Computed values

α-NaAlO$_{2}$ was studied in r2SCAN+rVV10, where its calculated band gap E$_{g}$ equals 5.93 eV.